Computed values

According to r2SCAN+D4, BiCuTe (P3m1) has a net spin moment of 0.00 Bohr magnetons per atom.
At the PBEsol level, Ta3RhGe2C (Fd-3m) shows a shear modulus of elasticity of 122 GPa and a Young modulus of 314 GPa.
According to r²SCAN, a (112̄0)-oriented Cu₄Se₃ surface (P6₃/m, hexagonal) has a surface energy γ of 0.32 J/m^2.
According to r2SCAN+rVV10, Ba2AgAsS (P63/mmc) has a formation enthalpy of -1.54 eV/atom.
According to r²SCAN, KTl₃Cr₂V₂Cl₁₀F₂ (P1, triclinic) has a formation enthalpy of -1.71 eV/atom.
According to r2SCAN+rVV10, a (11̄0)-oriented CuC₁₂As₄N₁₂F₃₁ surface (P1, triclinic) (remark: perhaps lowered by a distortion) has a surface energy γ of 0.22 J/m^2.
According to HSE06, ThCu₂P₂ (P3̄m1, trigonal) has a theoretical minimum direct energy gap of 0.98 eV and a theoretical energy gap including spin-orbit interaction of 0.35 eV.
At the r²SCAN level, KLa₄AsTe₄ (R3̄m, rhombohedral) shows a density of 5.60 g/cc, an energy relative to competing phases of 13 meV atom⁻¹, an atomisation energy per atom of 4.68 eV/atom and a total DOS at the Fermi energy of 0.37 per eV per atom.
At the r²SCAN level, a (011)-oriented surface of aluminum vanadate (AlVO₄) (Cmcm, orthorhombic) shows a surface energy γ of 0.68 J/m^2.
According to r²SCAN, Sr₃Ir₂O₉ (R3̄c, rhombohedral) has a formation enthalpy of -1.86 eV/atom.
At the HSE06 level, Ba₃TiO₄(O₂) (I4/mcm, tetragonal) shows a theoretical minimum direct energy gap of 4.63 eV and a theoretical energy gap including spin-orbit interaction of 4.53 eV.
At the r²SCAN level, NaCu₂VO₄ (C2/c, monoclinic) shows a formation enthalpy of -1.69 eV/atom.
According to r²SCAN, niobium indium carbide (Nb₂InC) (Cmcm, orthorhombic) has a cell volume per atom of 15.7 Å³/atom.
At the DD-r2SCANH level, pentalithium aluminate (Li₅AlO₄) (Pbca, orthorhombic) shows a theoretical E_gap of 8.86 eV.
At the r2SCAN+U level, Cu₃Ta₇O₁₉ (P6₃/m, hexagonal) shows a cell volume per atom of 11.7 Å³/atom.
At the r²SCAN level, BaCuSeF (P4/nmm, tetragonal) shows a formation enthalpy of -2.25 eV/atom.
At the r²SCAN level, Pd₂GaSn₃ (R3̄m, rhombohedral) shows a cell volume per atom of 21.3 Å³/atom.
At the HSE06 level, tantalum dioxyfluoride (TaO₂F) (P3₁21, trigonal) shows a theoretical E_gap of 4.69 eV. As measured, TaO2F (Pm-3m) has an optical gap of 4.1 eV (powder, diffuse reflectance).
According to r²SCAN, MgAl2SnN4 (Pmn21) has a density of 4.37 g/cc, an energy relative to competing phases of 24 meV atom⁻¹ and an atomisation energy per atom of 4.96 eV/atom.
At the r²SCAN level, a (123̄2)-oriented Cu₇InAl₆O₁₄ surface (R3̄, rhombohedral) shows an ionisation energy of 4.70 eV.
At the r²SCAN level, HfFeAs (Pnma, orthorhombic) shows a density of 11.04 g/cc, an energy relative to competing phases of 103 meV atom⁻¹, an atomisation energy per atom of 5.30 eV/atom and a total DOS at the Fermi energy of 0.39 per eV per atom.
According to r²SCAN, RaAg2SnS4 (Ama2) has a formation enthalpy of -0.90 eV/atom.
At the r²SCAN level, Mo3Sb7 (Im-3m) (no spin) shows a cell volume per atom of 22.3 Å³/atom.
At the G0W0 from r2SCAN (with r2SCAN's spin-orbit coupling added) level, Li₆AcSb₃ (R3̄m, rhombohedral) shows a theoretical lowest direct energy gap at the G0W0 level including spin–orbit interaction of 1.35 eV.